Compound & Space group & Theory & net magnetization [μ_B/atom] \\
\hline
WCrO$_{4}$ & No. 71 & PBEsol+SOC & 0.00 \\